Calculated properties

Within LAK on r2SCAN geometries, an In atom (bonded to 6 O at 2.11 to 2.31 Å) (the higher in coupling of 2 such) in amorphous In-Zn-O with In:Zn = 1:1 (quenched, defect-free, sample ID 5) (remark: such values missed their lab check, which had only other elements; a learned potential made the glass) is found to have a C_Q(¹¹⁵In) of 199 MHz.

An In atom (bonded to 5 O at 2.03 to 2.27 Å) in a-InGaZnO (In:Ga:Zn = 3:1:1) (quenched, defect-free, sample ID 5) was studied in LAK on r2SCAN geometries (remark: such values missed their lab check, which had only other elements; a learned potential made the glass), where its C_Q(¹¹⁵In) equals -214 MHz.

An In atom (with a share of the trapped electrons; neighbours O at 2.13, 2.17 and 2.35 Å; nearest metal Zn at 2.64 Å; 2.64 Å from the defect) at interstitial H (charge -1; as a hydroxyl; nearest metals Zn at 2.2 Å, Zn at 2.3 Å, Zn at 2.4 Å, Zn at 2.4 Å and Zn at 2.5 Å) in amorphous In-Zn-O with In:Zn = 1:5 was studied in HSE06 on r2SCAN geometries (remark: such values missed their lab check, which had only other elements; a learned potential made the glass; metals trap two of the electrons, and in HSE06 such forms are almost never as stable as charge +1; includes a lasting rearrangement of the glass), where its C_Q(¹¹⁵In) equals -432 MHz and its EFG asymmetry parameter η equals 0.18.

An In atom (bonded to 6 O; 3.65 Å from the defect) at an O vacancy (charge 0; the missing O was bonded to 3 In and 1 Ga; nearest metals Ga at 1.6 Å, In at 2.0 Å, In at 2.3 Å, In at 2.7 Å and Ga at 3.4 Å) in amorphous In-Ga-O with In:Ga = 3:1 was studied in LAK on r2SCAN geometries (remark: such values missed their lab check, which had only other elements; a learned potential made the glass; it may ionize in a larger cell), where its C_Q(¹¹⁵In) equals -177 MHz.

Within r2SCAN, an In atom (bonded to 5 O; 3.51 Å from the defect) at an O vacancy (charge 0; the missing O was bonded to 3 In; nearest metals In at 1.6 Å, In at 2.0 Å, In at 2.4 Å, Zn at 3.1 Å and In at 3.5 Å) in amorphous In-Zn-O with In:Zn = 2:1 (remark: such values missed their lab check, which had only other elements; a learned potential made the glass) is found to have a C_Q(¹¹⁵In) of -201 MHz and an EFG asymmetry parameter η of 0.34.

Within HSE06 on r2SCAN geometries, an In atom (bonded to 6 O; 3.93 Å from the defect) at interstitial H (charge -1; as H on metal; nearest metals Zn at 1.8 Å, In at 2.0 Å, Zn at 2.0 Å, Ga at 3.1 Å and Zn at 3.6 Å) in a-InGaZnO (In:Ga:Zn = 1:3:2) (remark: such values missed their lab check, which had only other elements; a learned potential made the glass; usually not the lowest form at this charge; includes a lasting rearrangement of the glass) is found to have a C_Q(¹¹⁵In) of 222 MHz.

Within LAK on r2SCAN geometries, an In atom (bonded to 5 O at 2.07 to 2.25 Å) in a-InGaZnO (In:Ga:Zn = 4:1:1) (quenched, defect-free, sample ID 6) (remark: such values missed their lab check, which had only other elements; a learned potential made the glass) is found to have a C_Q(¹¹⁵In) of 328 MHz.

Within HSE06 on r2SCAN geometries, an In atom (bonded to 6 O; to 5 O without the defect; 2.76 Å from the defect) at interstitial H (charge +1; as a hydroxyl; nearest metals In at 2.3 Å, In at 2.5 Å, In at 2.8 Å, In at 2.8 Å and In at 2.8 Å) in amorphous In-Ga-O with In:Ga = 2:1 (remark: such values missed their lab check, which had only other elements; a learned potential made the glass) is found to have a C_Q(¹¹⁵In) of 284 MHz.

Within LAK on r2SCAN geometries, an In atom (neighbours O at 2.02, 2.06, 2.11, 2.25 and 2.27 Å; nearest metal Zn at 3.14 Å; 2.31 Å from the defect) at an O vacancy (charge +2; the missing O was bonded to 2 In and 2 Zn; nearest metals Zn at 1.7 Å, In at 2.2 Å, In at 2.3 Å, Zn at 2.9 Å and Zn at 3.2 Å) in amorphous In-Zn-O with In:Zn = 1:2 (remark: such values missed their lab check, which had only other elements; a learned potential made the glass) is found to have a C_Q(¹¹⁵In) of 183 MHz and an EFG asymmetry parameter η of 0.31.

Within r2SCAN, an In atom (bonded to 5 O and 1 H; to 5 O without the defect; 1.96 Å from the defect) at an O vacancy holding one H (charge -1; as H on metal; the missing O was bonded to 1 In and 2 Zn; nearest metals Zn at 1.8 Å, In at 1.9 Å, Zn at 1.9 Å, In at 3.1 Å and Ga at 3.5 Å) in a-InGaZnO (In:Ga:Zn = 3:1:2) (remark: such values missed their lab check, which had only other elements; a learned potential made the glass; it may ionize in a larger cell; metals trap two of the electrons, and in HSE06 such forms are almost never as stable as charge +1) is found to have a C_Q(¹¹⁵In) of 128 MHz and an EFG asymmetry parameter η of 0.89.

Within LAK on r2SCAN geometries, an In atom (bonded to 5 O and 1 H; to 5 O without the defect; 2.02 Å from the defect) at an O vacancy holding one H (charge +1; as H on metal; the missing O was bonded to 4 In; nearest metals In at 2.3 Å, In at 2.4 Å, In at 2.5 Å, In at 2.5 Å and In at 3.0 Å) in In₂O₃ in the amorphous phase (remark: such values missed their lab check, which had only other elements; a learned potential made the glass; the sign means little, as η is near 1) is found to have a C_Q(¹¹⁵In) of -96 MHz.

Within LAK on r2SCAN geometries, an In atom (bonded to 6 O; 3.03 Å from the defect) at interstitial H (charge -1; as a hydroxyl; nearest metals Zn at 2.6 Å, In at 2.6 Å, In at 2.9 Å, In at 2.9 Å and In at 3.0 Å) in amorphous In-Ga-Zn oxide (In:Ga:Zn = 2:1:2) (remark: such values missed their lab check, which had only other elements; a learned potential made the glass; it may ionize in a larger cell; metals trap two of the electrons, and in HSE06 such forms are almost never as stable as charge +1) is found to have a C_Q(¹¹⁵In) of 204 MHz.

Within LAK on r2SCAN geometries, an In atom (bonded to 5 O; 3.59 Å from the defect) at an O vacancy holding one H (charge -1; as H on metal; the missing O was bonded to 1 In, 1 Ga and 1 Zn; nearest metals Ga at 1.5 Å, Zn at 1.7 Å, In at 2.3 Å, Zn at 3.0 Å and Zn at 3.3 Å) in low-density amorphous InGaZnO₄ (5.24 g/cm³) (remark: such values missed their lab check, which had only other elements; a learned potential made the glass; it may ionize in a larger cell; metals trap two of the electrons, and in HSE06 such forms are almost never as stable as charge +1; the sign means little, as η is near 1) is found to have a C_Q(¹¹⁵In) of -189 MHz.

Within r2SCAN, an In atom (bonded to 6 O; 3.86 Å from the defect) at an O vacancy with one H 2.4 Å away (charge -1; as H on metal; the missing O was bonded to 2 In, 1 Ga and 1 Zn; the metals nearest to the vacant site are In at 1.5 Å, In at 1.8 Å, Zn at 2.6 Å, Ga at 2.9 Å and Zn at 3.7 Å) in a-InGaZnO (In:Ga:Zn = 5:1:3) (remark: such values missed their lab check, which had only other elements; a learned potential made the glass; it may ionize in a larger cell; metals trap two of the electrons, and in HSE06 such forms are almost never as stable as charge +1) is found to have a C_Q(¹¹⁵In) of -322 MHz and an EFG asymmetry parameter η of 0.67.

An In atom (bonded to 5 O at 2.00 to 2.39 Å) in a-InGaZnO (In:Ga:Zn = 1:4:1) (quenched, defect-free, sample ID 3) was studied in LAK on r2SCAN geometries (remark: such values missed their lab check, which had only other elements; a learned potential made the glass), where its C_Q(¹¹⁵In) equals -283 MHz.

An In atom (bonded to 5 O at 2.11 to 2.21 Å) in a-InGaZnO (In:Ga:Zn = 10:1:1) (quenched, defect-free, sample ID 7) was studied in LAK on r2SCAN geometries (remark: such values missed their lab check, which had only other elements; a learned potential made the glass), where its C_Q(¹¹⁵In) equals 187 MHz.